crystal & symmetry & method & K$_{0}$ [GPa] \\
\hline
TaMoCo2 & Cmmm & PBEsol & 262 \\